Computed values

[RPBE ΔSCF on r2SCAN+rVV10 geometries] bare W(110), surface W atom (bonded to 10 W, and to N of the adsorbate; 0.2 Å above the adsorbate-free surface's top heavy atom; one of 3 alike) beside reacted Mo(NtBu)2(NMe2)2 (split into C10H24MoN3 (on W) and C2H6N (on W)), coverage 0.67 per nm² (remark: its lab check passed, but had no case like this; other products may be lower): W 4f7/2 binding energy (referenced to the Fermi level, calibrated to one measured line) = 31.35 eV, W 4f7/2 relative binding energy (substrate line set to zero) = -0.04 eV
[r2SCAN ΔSCF] sandwich of m-phase HfO₂(010) between tungsten (110) slabs (oxygen content raised by 5.6 atoms per nm²), W atom (bonded to 1 H at 1.87 Å and 10 W at 2.61 to 3.27 Å; bonded to the added H; in the electrode's outer plane) at H on O's site (1.8 Å into the monoclinic HfO2(010) from the electrode's outer plane) in a stack (remark: atoms' shifts narrowly missed their lab check; one small model of the interface; includes a wider rearrangement of the stack): W 4f7/2 BE (vs. E_F, calibrated to one measured line) = 30.72 eV, W 4f BE shift vs. the mean BE inside the defect-free electrode = -0.37 eV
[RPBE ΔSCF on r2SCAN+rVV10 geometries] bare (111)-oriented copper surface, W atom (in ClO2W; bonded to 2 O and Cl, and to Cu of the surface) of reacted WO2Cl2 (split into ClO2W (on Cu) and Cl (on Cu)), adsorbed at a surface density of 1.14 × 10¹⁴ per cm² (remark: its lab check passed, but had no case like this; its calibration, in a metal, may not carry over; other products may be lower; less sure for a transition metal in a compound): W 4f7/2 binding energy (referenced to the Fermi level, calibrated to one measured line) = 32.85 eV
[r2SCAN ΔSCF on r2SCAN+rVV10 geometries] bare Co(0001), W atom (bonded to 6 F, and to Co of the surface) of intact adsorbed WF6, coverage 1.19 per nm² (remark: its lab check passed, but had no case like this; partly dissociated, with a bond stretched by over 18%; its calibration, in a metal, may not carry over; about the mean of a spin-split line; less sure for a transition metal in a compound): W 4f7/2 binding energy (referenced to the Fermi level, calibrated to one measured line) = 33.80 eV